Calculated properties

1. BiTlF₄ [P2₁/m, no. 11]: r²SCAN+rVV10 cell volume per atom 15.9 Å^3/atom